crystal; system; theory; remark; result
adsorbate-free Pt (111) facet; "surface Pt atom (bonded to H and 9 Pt; 0.2 Å above the adsorbate-free surface's top heavy atom) beside reacted HBr (split into Br (on Pt) and H (on Pt)), surface concentration Γ = 0.94 nm⁻²"; r2SCAN on r2SCAN+rVV10 geometries; other products may be lower; "Bader effective charge of platinum in the ground state -0.04 e; Pt Bader charge (core-hole state, incl. hole charge) -0.03 e"
reaction MoO2(acac)2* → MoO2(acac)* + acac* on Mo(321) precovered with 5.4 CH3 per nm²; 1.67 nm² cell, acac: acetylacetonate; harmonic transition-state theory on optB88-vdW//rev-vdW-DF2; "the same calculation in rev-vdW-DF2 missed its lab check on clean surfaces' barriers; the barrier may be far too high, as the path may not begin at the reactant's lowest pose; the layer rearranges into a higher form than its reference, and a lower one may exist; the search may have missed a lower arrangement of the layer; DFT didn't follow the whole path; may be too fast, as any rise to the separated fragments isn't counted"; log10 of the reactive sticking probability at 300 °C, assuming no blocking by the layer 0.0
indium zinc oxide (amorphous, 5 In per 1 Zn); "O atom (bonded to 3 In and 1 Zn; 3.00 Å from the defect) at an O vacancy (charge +2; the missing O was bonded to 1 In and 2 Zn; nearest metals Zn at 2.0 Å, Zn at 2.1 Å, In at 2.3 Å, Zn at 3.2 Å and In at 3.6 Å)"; LAK on r2SCAN geometries; "such values missed their lab check; a learned potential made the glass"; ¹⁷O C_Q 2.00 MHz
SiFCH3(ads) → SiCH3(ads) + F(ads) on CoSi2(110) with mixed Co/Si termination; -; harmonic transition-state theory on optB88-vdW//rev-vdW-DF2; the same calculation in rev-vdW-DF2 missed its lab check on barriers; "log10 kf(200 °C) in s⁻¹ 5.7; log10 kf(300 °C) in s⁻¹ 6.9; log10 kf(400 °C) in s⁻¹ 7.7; log10 of the reverse rate coefficient in s⁻¹ per surface site at 300 °C, for unit coverages of the reacting species 5.8"
OH-terminated α-Al2O3(0001) with terminal and bridging OH densities of 5.1 and 5.1 nm⁻², respectively; "surface O atom (bonded to 3 Al; 2.3 Å below the adsorbate-free surface's top heavy atom) beside the adsorbed product of the step O-H* + ZrCp(NMe2)3 → O-Zr(C5H5)(NMe2)2* + HNMe2, surface concentration Γ = 0.73 nm⁻²"; HSE06 ΔSCF on r2SCAN+rVV10 geometries; "its lab check passed, but had no case like this; the product may have lower forms"; "O 1s BE (vs. E_vac of the adsorbate-free surface, one-point calibration to experiment) 536.14 eV; binding energy offset of the oxygen 1s photoemission peak from the substrate's own peak -0.35 eV"
amorphous SrTiO3 network; reaction Sr-O + NH3 → Sr-NH2 + H-O of one molecule with one Sr-O bond, site: one bond selected for low TS energy, length: 2.41 Å, attacked Sr neighbours: 7 O, leaving O neighbours: 2 Ti + 1 Sr, angles to the bond at O: 106°, 159°; r2SCAN on r2SCAN+rVV10 geometries; "not checked against measurements; a learned potential made the glass; other bonds change too; the search is unsure in glasses with a metal"; ΔE(free molecule + empty glass → pre-reaction complex) -0.05 eV
V_N–Bi_B pair in isolated 1L h-BN; -; r2SCAN+rVV10; such values missed their lab check; "donor level (+1/0) above Ev 1.22 eV; (+1/0) charge transition level relative to the vacuum level -4.82 eV; acceptor level (0/-1) above Ev 3.33 eV; (0/-1) charge transition level relative to the vacuum level -2.72 eV"
Ga on Hf's site near the interface of amorphous HfO2 on amorphous InGa3Zn2O8; 1.5 Å into the amorphous HfO2 from interface 2, at a site bonded to 6 O, Fermi level at the VBM of amorphous InGa3Zn2O8, against α-Ga and hcp Hf; HISS; "one site in one model; includes a wider rearrangement of the stack; a hybrid's energy for a metal is a doubtful reference; not checked against measurements"; defect formation energy in charge state 0 7.34 eV